Computed values

AgIn5Te8 (space group P-42m) by GGA-PBEsol -> V/N 34.2 Å³/atom
wurtzite magnesium selenide (space group P6_3mc), +1% (0001) biaxial strain by LDA -> V/N 26.2 Å³/atom
BaFe2O6 (space group P-31m) by PET-OMat-S (machine-learned potential) (remark: not the ground state) -> V/N 14.2 Å³/atom
HfNb2TaC4 (space group P2/m) by GGA-PBEsol -> V/N 11.3 Å³/atom
BaMg2Ag3 (space group P6/mmm) by GGA-PBEsol -> V/N 23.1 Å³/atom
tetragonal CaGa2SiN4 (space group I-42m), P = 3 GPa by r²SCAN -> V/N 11.4 Å³/atom
Ta3In (space group P4/mmm), -2.4% biaxial strain in the (100) plane by HSE06 -> V/N 18.3 Å³/atom
cubic YGaF6 (space group Fm-3m), -1% (001) biaxial strain by GGA-PBEsol -> V/N 16.3 Å³/atom
ZrMo2CN2 (space group Imm2) by r²SCAN -> V/N 11.1 Å³/atom
orthorhombic NbCuNi6 (space group Cmmm), -2% (001) biaxial strain by HSE12 -> V/N 11.1 Å³/atom
trigonal In2Al4P3Sb3 (space group P3m1), -1% (11-20) biaxial strain by HSE06 -> V/N 26.1 Å³/atom
tetragonal Mg5S4Te (space group I-4m2) by HISS -> V/N 24.4 Å³/atom
cubic Zn4OTe3 (space group P-43m), -1.5% (001) biaxial strain by HSE06 -> V/N 23.4 Å³/atom
orthorhombic Zn3Se2S (space group Cmc2_1) by SOGGA11 -> V/N 22.9 Å³/atom
CuGa2AsSe2 (space group I-4m2) by LDA -> V/N 21.5 Å³/atom
monoclinic In3GaAsSb3 (space group Pm) by LDA -> V/N 30.6 Å³/atom